Within r2SCAN+D3(BJ), GaBSi₄P₂ [I4̄] is found to have an excess enthalpy over a mechanical mixture of I4̄2d BSi₂P and I4̄2d GaSi₂P of 64.42 meV per atom.
A 2D slab of TiS₃ (titanium trisulfide) [Cmcm] (3 layers) was studied in MACE-MPA-0+D3(BJ) (machine-learned potential), where its cleavage energy equals 0.50 J/m².
Within GGA-PBEsol, NbW₂TiO₈ [Imm2] is found to have a heat of formation of -2.41 eV per atom.
Neutral antisite Nb on the Ta sublattice (site 1 of 2) in V₃NbTa₂N₆ [P6̄] (36-atom cell) was studied in HSE06, where its mean density of states in a window of roughly ±0.4 eV centred on EF equals 0.152 states/eV per atom.
A Si substitutional on Al in AlGa₅Sb₆ [Pmm2] (1 in 4) was studied in r2SCAN+SOC (remark: doubtful: it includes the strain energy of another functional's geometry), where its substitution energy equals 1.46 eV.
Within r2SCAN+rVV10, PbSnInFe₃ [Amm2] is found to have a mean density of states in a window of roughly ±0.4 eV centred on EF of 0.543 states/eV per atom, a spin polarization P close to the Fermi level of -27.08 % and a maximum site-projected spin moment of 2.655 μ_B.
Hg₃Cd₂S₂Te₃ [R3m] was studied in SevenNet-0 (machine-learned potential), where its compression modulus equals 36 GPa.
Within r²SCAN, the Mo₄V (100) surface [C2/m] (12.6 Å film) is found to have a calculated band gap Eg of 0.00 eV.
A Pb substitutional on Mg in SnTi₂Mg [P4/mmm] (25% Pb) was studied in HISS, where its mean density of states in a window of roughly ±0.4 eV centred on EF equals 0.474 states/eV per atom.
A P substitutional on Se (next to 4 Hg) in Hg₄BeSe₅ [I4̄] (20% P) was studied in r²SCAN, where its unit-cell edge length a equals 9.283 Å, its c-axis lattice parameter equals 5.954 Å, its ⟨dNN⟩ (dopant site, 4-fold coordination) equals 2.459 Å and its change in average atomic volume equals -2.909 %.
Within GW (G0W0 from r2SCAN), a C substitutional on O (next to 1 In and 2 Ta) in wolframite-type indium tantalate (1 in 16) is found to have a calculated largest spacing between adjacent energy levels near the Fermi level of 2.450 eV and a calculated gap between the highest occupied and lowest unoccupied levels of 2.450 eV.
Within r2SCAN+rVV10, Mo₂ZrSe₆ [P3̄1c] is found to have a calculated band gap Eg of 0.00 eV.
NiAl2O4 [Fd-3m] was studied in SCAN+rVV10 (remark: doubtful: the run may have ended in a false, metastable or unconverged electronic or spin state), where its spin polarization P close to the Fermi level equals -100 %.
the InAg₃ (001) surface [Pmmn] (5.1 Å film) was studied in PET-MAD-S 1.6 (machine-learned potential), where its surface energy γ equals 0.74 J/m².
Y₃Ca [P6̄m2] was studied in r²SCAN, where its mean density of states in a window of roughly ±0.4 eV centred on EF equals 1.608 states/eV per atom.
Within r2SCAN+SOC, the (001) surface of Pt3Cu4 [C2/m] (12.2 Å film) (remark: doubtful: it includes the strain energy of another functional's geometry) is found to have a surface energy γ of 2.09 J/m².
the Pt₂MnTa (100) surface [I4/mmm] (7.7 Å film) was studied in PBEsol+DMFT, where its max. long-lived d moment (PM state) equals 4.006 μ_B and its maximum equal-time d-shell moment equals 4.081 μ_B.
Within GGA-PBEsol, the (001) surface of Ba2TaN3 [C2/c] (19.7 Å film) is found to have a surface energy γ of 0.71 J/m².
SnPbRb₂GeSe₄ [Cm] was studied in HSE06, where its density ρ equals 5.142 g/cm³, its average nearest-neighbor distance equals 2.831 Å, its unit-cell edge length a equals 17.71 Å, its cell length b equals 4.132 Å, its c-axis lattice parameter equals 8.822 Å and its β (conventional cell) equals 117.7 deg.
Within r²SCAN, a Cu substitutional on Cd (site 2 of 3) in CdO (cadmium oxide) [R3m] (1 in 21) is found to have a unit-cell edge length a of 3.588 Å, a c-axis lattice parameter of 25.87 Å, a ⟨dNN⟩ (dopant site, 4-fold coordination) of 1.969 Å and a change in average atomic volume of -1.658 %.
Within HSE06, the Al₂Pt₄LaMg (112̄0) surface [R3̄m] (4.3 Å film) is found to have a work function Φ of 4.17 eV.
Within r2SCAN+D3(BJ)-ATM+SOC, a sheet of TaTe3 [P21/m] (2 layers) is found to have a work function Φ of 4.45 eV.
Within rev-vdW-DF2, a Ti substitutional on Zr in 1T-zirconium ditelluride (25% Ti) is found to have a mean density of states in a window of roughly ±0.4 eV centred on EF of 0.397 states/eV per atom.
Within GGA-PBEsol, Ba3FeTa2O9 [P-3m1] is found to have a vt (polycrystal) of 3.129 km s⁻¹ and a ΘD (elastic) of 437.0 K.